DFT results

When a two-dimensional (2D) nanosheet of PdPt2Se6 (space group P-31m) (2 ML) is calculated with HSE06+D3(BJ), the valence band maximum below the vacuum level is 5.34 eV. When the (100) facet of BeSSe2Zn2 (space group Imm2) (film 5.7 angstroms in thickness) is calculated with DFT (PBEsol), the valence band maximum below the vacuum level is 5.73 eV. When the (100) facet of Ga2InP3 (space group C2/m) (film 11.9 angstroms in thickness) is calculated with DFT (PBEsol), the valence band maximum below the vacuum level is 4.60 eV. When the (010) facet of Ag2AsS4Tl (space group I222) (film 10.1 angstroms in thickness) is calculated with v2-sregTM, the valence band maximum below the vacuum level is 5.32 eV.